- MgO₆Ta₂ [P312]: HSE06 net spin moment 0.0 μB per atom